{"compound": "CH3CH2C(O)CHCCHC* → CH3CHC(O)CHCCHC* + H* on Ru(0001)", "method": "optB88-vdW//rev-vdW-DF2", "remark": "not checked against measurements", "reaction energy (each species adsorbed separately) [eV]": -0.16}